phonons alone in r2SCAN, at 300 K run on V-phase Sc₂AlSi₂, spin-orbit: if heavy finished: electron-phonon resistivity ρe-ph at room temperature = 27.04 μΩ cm, electron mean free path λ at room temperature (r2SCAN, with any SOC correction) = 9.0 nm
phonons alone in r2SCAN, at 300 K run on Sc4TiN5 in I4/m, spin-orbit: if heavy finished: electron-phonon resistivity ρe-ph at room temperature = 21.19 μΩ cm, electron mean free path λ at room temperature (r2SCAN, with any SOC correction) = 10.1 nm
phonons alone in r2SCAN, at 300 K run on Ti3B4N in R-3m, spin-orbit: if heavy finished: electron-phonon resistivity ρe-ph at room temperature = 21.62 μΩ cm, electron mean free path λ at room temperature (r2SCAN, with any SOC correction) = 6.5 nm
phonons alone in PBEsol, with the spins held in order, at 300 K run on CoNiPt in Imm2 finished: electron-phonon resistivity ρe-ph at room temperature = 3.62 μΩ cm, mean free path of conduction electrons at room temperature limited by lattice vibrations alone = 42.3 nm
phonons alone in r2SCAN, at 300 K run on CoNiBe₂ in No. 225, spin-orbit: if heavy finished: electron-phonon resistivity ρe-ph at room temperature = 3.37 μΩ cm, electron mean free path λ at room temperature (r2SCAN, with any SOC correction) = 26.2 nm
phonons alone in r2SCAN, at 300 K run on Mg3B4O in R-3m, spin-orbit: if heavy finished: electron-phonon resistivity ρe-ph at room temperature = 17.79 μΩ cm, electron mean free path λ at room temperature (r2SCAN, with any SOC correction) = 10.5 nm
phonons alone in r2SCAN, at 300 K run on MgTi2N3 in C2/m, spin-orbit: if heavy finished: electron-phonon resistivity ρe-ph at room temperature = 31.43 μΩ cm, electron mean free path λ at room temperature (r2SCAN, with any SOC correction) = 4.5 nm
phonons alone in r2SCAN, at 300 K run on Sc3B4S in P-6m2, spin-orbit: if heavy finished: electron-phonon resistivity ρe-ph at room temperature = 16.62 μΩ cm, electron mean free path λ at room temperature (r2SCAN, with any SOC correction) = 9.8 nm
phonons alone in r2SCAN, at 300 K run on BaGaC3 in P6/mmm, spin-orbit: if heavy finished: electron-phonon resistivity ρe-ph at room temperature = 29.70 μΩ cm, electron mean free path λ at room temperature (r2SCAN, with any SOC correction) = 8.8 nm
phonons alone in r2SCAN, at 300 K run on ScTiBe₂Ge₂ in No. 164, spin-orbit: if heavy finished: electron-phonon resistivity ρe-ph at room temperature = 19.16 μΩ cm, electron mean free path λ at room temperature (r2SCAN, with any SOC correction) = 8.2 nm
phonons alone in r2SCAN, at 300 K run on dicobalt phosphide (Co₂P) in No. 225, spin-orbit: if heavy finished: electron-phonon resistivity ρe-ph at room temperature = 4.59 μΩ cm, electron mean free path λ at room temperature (r2SCAN, with any SOC correction) = 18.2 nm
the Boltzmann equation for a metal (on r2SCAN's electron-phonon coupling, with PBEsol's spin-orbit correction) run on TaVWRe in No. 216, spin-orbit: if heavy finished: electron-phonon resistivity ρe-ph at room temperature = 6.06 μΩ cm, phonon-limited resistivity at room temperature along the most conductive direction (r2SCAN, with any spin-orbit correction) = 6.06 μΩ cm, resistivity anisotropy ρ_max/ρ_min (r2SCAN, with any spin-orbit correction) = 1.00, electron mean free path λ at room temperature (r2SCAN, with any SOC correction) = 18.7 nm, electron transport relaxation time τtr at room temperature (Drude model, r2SCAN, incl. any SOC correction) = 20.9 fs, ρ(300 K) for 8 nm × 8 nm wire (r2SCAN, SOC-corrected where applicable) = 21.3 μΩ cm
phonons alone in PBEsol, with the spins held in order, at 300 K run on Fe₄Pd₃Pt in No. 123 finished: electron-phonon resistivity ρe-ph at room temperature = 3.22 μΩ cm, mean free path of conduction electrons at room temperature limited by lattice vibrations alone = 54.0 nm
phonons alone in PBEsol, with the spins held in order, at 300 K run on Li₃Mn₄FeNi₃CuGe₄ in No. 215 finished: electron-phonon resistivity ρe-ph at room temperature = 26.50 μΩ cm, mean free path of conduction electrons at room temperature limited by lattice vibrations alone = 9.1 nm
the Boltzmann equation for a metal (on r2SCAN's electron-phonon coupling, with PBEsol's spin-orbit correction) run on Y5Ir2Si in I4/mcm, spin-orbit: if heavy finished: electron-phonon resistivity ρe-ph at room temperature = 265.81 μΩ cm, phonon-limited resistivity at room temperature along the most conductive direction (r2SCAN, with any spin-orbit correction) = 242.06 μΩ cm, resistivity anisotropy ρ_max/ρ_min (r2SCAN, with any spin-orbit correction) = 1.15, electron mean free path λ (300 K) = 1.3 nm, electron transport relaxation time τtr at room temperature (Drude model, r2SCAN, incl. any SOC correction) = 5.8 fs, ρ(300 K) for 8 nm × 8 nm wire (r2SCAN, SOC-corrected where applicable) = 262.6 μΩ cm
phonons alone in PBEsol, with the spins held in order, at 300 K run on Co₄Ni₃Cu in No. 139 finished: electron-phonon resistivity ρe-ph at room temperature = 2.36 μΩ cm, mean free path of conduction electrons at room temperature limited by lattice vibrations alone = 56.7 nm
phonons alone in PBEsol, with the spins held in order, at 300 K run on L10 FeNi finished: electron-phonon resistivity ρe-ph at room temperature = 2.68 μΩ cm, mean free path of conduction electrons at room temperature limited by lattice vibrations alone = 47.9 nm; vs measured: FeNi (Fm-3m): resistivity = 45 μΩ cm
the Boltzmann equation for a metal (on r2SCAN's electron-phonon coupling, with PBEsol's spin-orbit correction) run on Sc₃HfN₄ in No. 221, spin-orbit: if heavy finished: electron-phonon resistivity ρe-ph at room temperature = 11.31 μΩ cm, phonon-limited resistivity at room temperature along the most conductive direction (r2SCAN, with any spin-orbit correction) = 11.31 μΩ cm, resistivity anisotropy ρ_max/ρ_min (r2SCAN, with any spin-orbit correction) = 1.00, electron mean free path λ at room temperature (r2SCAN, with any SOC correction) = 16.4 nm, electron transport relaxation time τtr at room temperature (Drude model, r2SCAN, incl. any SOC correction) = 16.9 fs, ρ(300 K) for 8 nm × 8 nm wire (r2SCAN, SOC-corrected where applicable) = 25.4 μΩ cm
phonons alone in r2SCAN, at 300 K run on Sr₉HO₈ in No. 139, spin-orbit: if heavy finished: electron-phonon resistivity ρe-ph at room temperature = 63.57 μΩ cm, electron mean free path λ at room temperature (r2SCAN, with any SOC correction) = 7.8 nm
the Boltzmann equation for a metal (on r2SCAN's electron-phonon coupling, with PBEsol's spin-orbit correction) run on HfAu₂ in No. 180, spin-orbit: if heavy finished: electron-phonon resistivity ρe-ph at room temperature = 21.16 μΩ cm, phonon-limited resistivity at room temperature along the most conductive direction (r2SCAN, with any spin-orbit correction) = 15.45 μΩ cm, resistivity anisotropy ρ_max/ρ_min (r2SCAN, with any spin-orbit correction) = 1.68, electron mean free path λ (300 K) = 20.9 nm, electron transport relaxation time τtr at room temperature (Drude model, r2SCAN, incl. any SOC correction) = 33.5 fs, ρ(300 K) for 8 nm × 8 nm wire (r2SCAN, SOC-corrected where applicable) = 37.3 μΩ cm
phonons alone in PBEsol, with the spins held in order, at 300 K run on Mn₅Ni₂Bi₄ in No. 216 (remark: relaxed again to a volume 8% smaller than its try's) finished: electron-phonon resistivity ρe-ph at room temperature = 111.32 μΩ cm, mean free path of conduction electrons at room temperature limited by lattice vibrations alone = 4.1 nm
phonons alone in PBEsol, with the spins held in order, at 300 K run on FeCo₃Ni₂ in No. 189 finished: electron-phonon resistivity ρe-ph at room temperature = 3.11 μΩ cm, mean free path of conduction electrons at room temperature limited by lattice vibrations alone = 58.6 nm
phonons alone in r2SCAN, at 300 K run on Mg₂BC in No. 194, spin-orbit: if heavy finished: electron-phonon resistivity ρe-ph at room temperature = 9.97 μΩ cm, electron mean free path λ at room temperature (r2SCAN, with any SOC correction) = 9.5 nm